the reaction Si3H8* → SiH3SiH2SiH2* + H* on Ni-terminated δ-Ni2Si(100) (axes b < a < c) precovered with 13.4 Si per nm², 1.05 nm² cell | optB88-vdW//rev-vdW-DF2 (remark: not checked against measurements; the surface itself rearranges) | reaction energy (each species adsorbed separately): -1.22 eV
WO2Cl(ads) → WO2(ads) + Cl(ads) on WSi2(112) (tetragonal, Si termination, O precoverage 12.9 nm⁻²), 1.24 nm² cell | r2SCAN+rVV10//rev-vdW-DF2 (remark: this method puts whole depositions too far uphill; the surface itself rearranges; the layer rearranges into a higher form than its reference, and a lower one may exist; may include a further rebuilding of the surface) | reaction energy (each species adsorbed separately): -0.01 eV
the reaction CCCH2CHC(O)O* → CCCH2CC(O)O* + H* on Ir(100) | RPBE//rev-vdW-DF2 (remark: not checked against measurements) | reaction energy (each species adsorbed separately): -0.35 eV
AlH(acac)(ads) → AlH(ads) + acac(ads) on Pt(111), acac: acetylacetonate | r2SCAN+rVV10//rev-vdW-DF2 (remark: this method puts whole depositions too far uphill; a pose with a barely broken bond is lower) | reaction energy (each species adsorbed separately): 1.11 eV
non-crystalline Zn2SiO4, reaction Zn-O + H2 → Zn-H + H-O of one molecule with one Zn-O bond, mean over 3 typical bonds | r2SCAN+rVV10 (remark: this method missed its lab check on reaction energies; a learned potential made the glass; the search is unsure in glasses with a metal; reducing the cations instead may be far more favourable) | reaction energy (from the free gas and the empty glass, negative if favourable): 1.44 eV
the reaction Ti(N(CH3)2)3(Cp)* → Ti(N(CH3)2)2(Cp)* + N(CH3)2* on N/Ti-terminated TiN(100) | rev-vdW-DF2 (remark: this method puts whole depositions too far uphill) | reaction energy (each species adsorbed separately): -1.44 eV
elementary step Ta(CO)2(ad) → Ta(CO)(ad) + CO(ad) on ε-TaN(10-11) terminated by N atoms | optB88-vdW//rev-vdW-DF2 (remark: this method puts whole depositions too far uphill) | reaction energy (each species adsorbed separately): 0.81 eV
clean Ge(001)-(2×1) apart from the reaction site, reaction SbH* → Sb* + H* (decomposition of an adsorbed fragment; the group's H moves to a surface Ge atom that is three or more bonds from its site) bridging neighbouring atoms of two dimers in one row (Ge and Ge), 2.56 nm² cell | rev-vdW-DF2//r2SCAN+rVV10 (remark: not checked against measurements) | reaction energy: -0.31 eV